DFT results

Task: estimate the Boltzmann equation in the hybrid HSE06 result for AlInSb₂ (R3m).
Answer: relative coherence contribution to the lattice thermal conductivity at 300 K (HSE06) 0.20 %, ratio of maximum to minimum directional lattice thermal conductivity at 300 K from the Boltzmann transport equation with HSE06 1.40, smallest eigenvalue of κ_lat (HSE06, phonon BTE, T = 300 K) 14.76 W/m·K, mean relative phonon linewidth at 300 K (HSE06) 0.5 % and mean phonon thermal conductivity at 300 K from Boltzmann transport with the HSE06 hybrid functional 18.68 W/m·K

Task: estimate the r2SCAN+rVV10 result for the (012) face of BiPd₂Sn (Pmmn).
Answer: work function φ 4.48 eV

Q: What does the Bethe-Salpeter equation for an X-ray absorption spectrum (on r2SCAN's bands) give for CS₁₄ (R-3m)?
A: The X-ray absorption cross section at the first maximum of the carbon K edge from the Bethe–Salpeter equation is 11.8 Mb.

Task: estimate the DFT (r2SCAN) result for the (100) face of AgSr₃Zn (P2₁/m).
Answer: specific surface energy 0.45 J m-2

Task: estimate the DFT (r2SCAN) result for the (0001) face of Rh₃Sr₂Zn (R-3m).
Answer: work function φ 2.12 eV

Task: estimate the DFT (r2SCAN) result for CdSb-type zinc monoantimonide.
Answer: enthalpy of formation -0.07 eV/atom
When it is measured, the formation enthalpy is -3.6 kcal/mol (298 K).

Q: What does DFT (r2SCAN) give for Fe₄Mn₃ (I4/mmm)?
A: The calculated band gap is 0.00 eV.

Q: What does DFT (r2SCAN) give for the (11-20) face of BaO₄Pb₃ (P-62c)?
A: The specific surface energy is 0.42 J m-2.

Task: estimate the DFT (r2SCAN) result for Pd2B (Pnnm).
Answer: degree of cancellation of the positive thermal expansivity contribution by negative-γ phonon modes at T = 300 K (r2SCAN meta-GGA) 0.00 % and direction-averaged CLTE at 300 K (full QHA with r2SCAN) 9.9 ×10⁻⁶ K⁻¹

Q: What does hybrid DFT (HSE06) give for Li₃MoN₃ (Cmc2₁)?
A: The enthalpy of formation is -0.63 eV/atom.

Q: What does DFT (r2SCAN) give for TaTi (P2₁/m)?
A: The ωp,mid/ωp,max (principal values) is 0.84, the α_sol (flat surface) is 37 %, the T_vis (daylight, 10 nm thick film) is 24 %, the −ε′/ε″ (633 nm) is 0.18, the 633 nm reflectivity is 57 % and the ΔR between polarizations at 633 nm is 8 points.

Task: estimate the DFT (r2SCAN) result for P₃Sc₅ (P6₃/mcm).
Answer: shear modulus 73 GPa and elastic modulus (E) 177 GPa